First-principles data

1. Pt₂NiLiO₆ (C2/m), (0 0 1) surface plane: RPBE (remark: on (001), next to Li and O) final-state energy EFS for O₂ dissociation (adjacent fragments, RPBE) 2.66 eV
2. eta2-CuAl (C2/m), (010) surface: RPBE (remark: on (010), next to Al and Cu) final-state energy EFS for O₂ dissociation (adjacent fragments, RPBE) -7.22 eV
3. Pd₃NdS₄ (Pm3̄n), (2 1 1) surface plane: RPBE (remark: on (211), next to Nd and S) final-state energy EFS for O₂ dissociation (adjacent fragments, RPBE) -2.44 eV
4. PdBiS (P2₁3), (1 0 0) surface plane: RPBE (remark: on (100), next to Bi, Pd and S) final-state energy EFS for O₂ dissociation (adjacent fragments, RPBE) -1.14 eV
5. InPt₂Te₃ (P3̄m1), (0001) surface plane: RPBE (remark: on (0001), next to In, Pt and Te) final-state energy EFS for O₂ dissociation (adjacent fragments, RPBE) -0.89 eV
6. Zn₄Ag₇Mg (P1̄), (1̄ 2 1) surface plane: RPBE (remark: on (−121), next to Ag, Mg and Zn) final-state energy EFS for O₂ dissociation (adjacent fragments, RPBE) -3.17 eV
7. CuHf (P4/nmm), (1 1 0) surface plane: RPBE (remark: on (110), next to Hf) final-state energy EFS for O₂ dissociation (adjacent fragments, RPBE) -9.38 eV
8. PtGaGe (F-43m), (111) surface: RPBE (remark: on the Ge side of (111), next to Ge and Pt) final-state energy EFS for O₂ dissociation (adjacent fragments, RPBE) -2.15 eV
9. Pb₂Cu₂Ca₃As₄ (P3̄m1), (0001) surface plane: RPBE (remark: on (0001), next to As, Ca and Pb) final-state energy EFS for O₂ dissociation (adjacent fragments, RPBE) -3.65 eV
10. AlAu₃Pd₄ (I4/mmm), (1 1 4) surface plane: RPBE (remark: on (114), next to Al, Au and Pd) final-state energy EFS for O₂ dissociation (adjacent fragments, RPBE) -2.27 eV